When the reaction Ge-Se + HBr → Ge-Br + H-Se of one molecule with one Ge-Se bond in GeSe$_{2}$ glass (at one 2.36 Å bond picked as typical, with the attacked Ge bonded to 4 Se, and the leaving Se to 2 Ge at an angle of 102° to the bond, with the molecule beside it, before it reacts) is calculated with r2SCAN+rVV10 (remark: a learned potential made the glass), the Ge···Se separation of the attacked centre and the leaving atom is 2.36 Å, the Ge–Br_mol distance at the attacked Ge is 3.60 Å, the Br(molecule)–H(transferred) distance is 1.51 Å and the distance between the leaving Se and the transferred H is 3.78 Å.